First-principles data

Q: What does r2SCAN+rVV10 give for the reaction Al* + F* + SiBr4(g) → AlBr* + SiFBr3(g) at a top Al atom (originally bonded to 6 F) on six-coordinate site of α-AlF3(01-12) (1.92 nm² cell) (remark: not checked against measurements)?
A: The energy change on ligand uptake is -0.17 eV.

Task: estimate the ωB97M-V//r2SCAN+rVV10 result for the reaction Zr(OCH3)2* + F* + Si(CH3)3(OCH3)(g) → Zr(OCH3)3* + SiF(CH3)3(g) at a top Zr atom (originally bonded to 6 F; already out on the surface, 6.4 Å from its lattice site) on fluorinated m-ZrO2(-111) with 18.0 F/nm² (in a rebuilt form of the surface, 1.33 nm² cell) (remark: not checked against measurements; includes a rearrangement of the surface; the surface has many rebuilt forms, and lower ones may exist; the surface is metastable, as it has a lower form).
Answer: energy change on ligand uptake -0.30 eV